Computed values

AlI3 adsorbed on Al/Ni-terminated NiAl(110) precovered with 3.0 (EtCp) per nm², 1.64 nm² cell by rev-vdW-DF2 (remark: this method missed its lab check on clean surfaces; an adsorbed state may be short-lived; it may split as it lands; the clean surface's cell may differ in width; it binds differently on the clean surface) => adsorption energy difference from the bare surface (positive if weaker) 0.40 eV
(111) surface of silicon with every outermost atom terminated by a single hydrogen atom, etch step (*Si)3Si(OCH3) + HCl(g) → (*Si)2SiCl(OCH3) + *SiH (HCl breaking the Si-Si back bond), cell area 1.15 nm² by r2SCAN+rVV10 => new Si-Cl bond length in the product 2.10 Å, new Si-H bond length in the product 1.50 Å